Task: estimate the GGA-PBEsol result for Sr₂CdPBi (P2₁/m, monoclinic) (remark: without LO-TO splitting).
Answer: highest zone-center phonon 324 cm-1

Q: What does EAM (force field) give for Co5Pd2Ni (R3m) (remark: without LO-TO splitting)?
A: The highest zone-center phonon is 294 cm-1.

Q: What does EAM (force field) give for Ta3W3Mo2 (Immm) (remark: without LO-TO splitting)?
A: The highest zone-center phonon is 236 cm-1.

Q: What does PBEsol+D3 give for Cs₃H₂F (Immm, orthorhombic) (remark: without LO-TO splitting)?
A: The highest zone-center phonon is 635 cm-1.

Task: estimate the GGA-PBEsol result for GaAl3N2P2 (P3m1) (remark: without LO-TO splitting).
Answer: highest zone-center phonon 686 cm-1

Q: What does GGA-PBEsol give for Ca₄Rh₂Au₂CN (I4/mmm, tetragonal) (remark: without LO-TO splitting)?
A: The highest zone-center phonon is 931 cm-1.

Task: estimate the SevenNet-0 (machine-learned potential) result for Pu₄YCo₃ (I4/mcm, tetragonal) (remark: doubtful: it relaxed to a cell whose proportions differ from the given one's by over 8%; without LO-TO splitting).
Answer: highest zone-center phonon 247 cm-1

Q: What does GFN1-xTB (tight binding) give for InGa₃N₃As (R3m, rhombohedral) (remark: doubtful: it relaxed to a cell whose proportions differ from the given one's by over 8%; without LO-TO splitting)?
A: The highest zone-center phonon is 452 cm-1.

Task: estimate the SevenNet-l3i5 (machine-learned potential) result for Cu₃AuLi₆ (C2, monoclinic) (remark: without LO-TO splitting).
Answer: highest zone-center phonon 443 cm-1

Q: What does Stillinger-Weber (force field) give for Cd₅HgS₃Se₃ (P3m1, trigonal) (remark: without LO-TO splitting)?
A: The highest zone-center phonon is 363 cm-1.

Task: estimate the HSE result for NiB₄ (R-3m, rhombohedral) (remark: without LO-TO splitting).
Answer: highest zone-center phonon 978 cm-1

Task: estimate the rVV10 result for C₆H₄S₄ (P-1, triclinic) (pressure: 0.5 GPa) (remark: without LO-TO splitting).
Answer: highest zone-center phonon 3145 cm-1